Simulation summary

crystal; symmetry; method; remark; result
monoclinic YAl₂BN₄; P2/m; PET-OMat-S (machine-learned potential); without LO-TO splitting; highest phonon wavenumber at q = 0 (without LO–TO splitting) 733 cm-1
orthorhombic Ba₃CaTe₂Se₂; Ima2; AM05; doubtful: it includes the strain energy of another functional's geometry; E − E(Cmmm ordering) -38.17 meV atom⁻¹